DFT results

Calculations on an ordered monolayer of the carboxylic acid C7HF5O2 (R-COOH → RCOO* + ½ H2, R = pentafluorophenyl) on clean Cu(111) single-crystal surface (2-molecule cell, 3.64 molecules/nm²) with optB88-vdW on rev-vdW-DF2 geometries (remark: not checked against measurements) yield an energy change per molecule on reaction of the gas with the uncoated surface (negative if energy is released) of -1.31 eV.

Calculations on the recoil ejection of SiCl from the surface of dimerized Si(100) (2×1) with a single Cl chemisorbed on every dimer atom (surface-normal impulse toward the vacuum on all of SiCl, linked to the slab by 3 Si–Si bonds, its Si located 1.94 Å below the uppermost atom, 1.18 nm² cell at 0 K) with r2SCAN+rVV10 on r2SCAN geometries (remark: the same calculation in r2SCAN missed its lab check on differences between elements' cohesive energies) yield a neutral SiCl removal energy at frozen geometry of 6.50 eV.